Computed values

r2SCAN+rVV10 run on OH- and H-passivated Si(100)-2×1 (one of each per dimer, OH lining one side of the row and H the other), C atom (in C5H8O2; bonded to H and 2 C) of reacted acetylacetone (enol) (inserted into a surface Si-Si bond), coverage 0.85 per nm² (remark: other products may be lower) finished: r(C-H) = 1.08 Å, min. C-C bond distance = 1.34 Å, longest C–C bond length = 1.50 Å, height h above the top non-H atom of the adsorbate-free slab = 0.9 Å
r2SCAN+rVV10 run on a-SiO2 with CH3 bonded to surface Si at 4.1 groups/nm², C atom (in a molecule with no bond to the surface; bonded to 2 H and 2 C; one of 2 alike) of intact adsorbed BuPO3H2, coverage 0.69 per nm² (remark: one small patch, and a learned potential made the glass) finished: r(C-H) = 1.10 Å, d(C–C) = 1.52 Å, height h above the top non-H atom of the adsorbate-free slab = 1.9 Å
HSE06 at r2SCAN's lattice run on beta-gallium oxide, pair made of C on the O site and a H interstitial (C_O–H_i), charge +3, at a 3-fold site of O, C1 but nearly Cs symmetry finished: d(C–H) at the defect = 1.091 Å
r2SCAN+rVV10 run on hydroxylated monoclinic HfO2(-111), with 2.3 terminal OH and 2.3 bridging OH per nm², C atom (in C10H10ClHf; bonded to H, 2 C and Hf; one of 10 alike) of the adsorbed product of the step O-H* + HfCp2Cl2 → O-Hf(C5H5)2Cl* + HCl, coverage 0.76 per nm² (remark: the product may have lower forms) finished: r(C-H) = 1.08 Å, min. C-C bond distance = 1.40 Å, longest C–C bond length = 1.42 Å, r(C-Hf) = 2.53 Å, height h above the top non-H atom of the adsorbate-free slab = 3.2 Å
r2SCAN+rVV10 run on amorphous Al2O3 surface with OH at an areal density of 7.2 nm⁻², C atom (in a molecule with no bond to the surface; bonded to H, C and S; one of 2 alike) of intact adsorbed thiophene, coverage 0.90 per nm² (remark: one small patch, and a learned potential made the glass; the surface is metastable, as it has a lower form; a bond of the surface opens) finished: r(C-H) = 1.08 Å, d(C–C) = 1.37 Å, r(C-S) = 1.71 Å, height h above the top non-H atom of the adsorbate-free slab = 0.3 Å
r2SCAN+rVV10 run on bare (110)-oriented molybdenum surface, C atom (bonded to H and 2 C, and to Mo of the surface; C-C 1.43 to 1.46 Å, C-surface Mo 2.21 Å; one of 3 alike) of intact adsorbed benzene, coverage 0.89 per nm² finished: r(C-H) = 1.08 Å, height h above the top non-H atom of the adsorbate-free slab = 2.3 Å
r2SCAN+rVV10 run on Ru(0001) surface with a 1/4 ML p(2×2) oxygen adlayer in hcp hollow sites, C atom (bonded to H, 2 C and Co; one of 9 alike) of intact adsorbed CoCp2, coverage 0.99 per nm² finished: r(C-H) = 1.08 Å, d(C–C) = 1.43 Å, r(C-Co) = 2.03 Å, height h above the top non-H atom of the adsorbate-free slab = 4.0 Å